First-principles data

Compound & System & Theory & Remark & Bader effective charge of rhodium in the ground state [e] & Bader charge on Rh in the core-hole state, including the charge of the hole [e] \\
\hline
clean Rh(111) & surface Rh atom (bonded to H and 9 Rh, and to Si of the adsorbate; 0.1 Å above the adsorbate-free surface's top heavy atom) beside intact adsorbed SiH(NMe2)3, 1.01 nm⁻² coverage & r²SCAN on r²SCAN+rVV10 geometries & partly dissociated, with a bond stretched by over 18%; at best metastable, as a reacted form is lower & -0.04 & -0.15 \\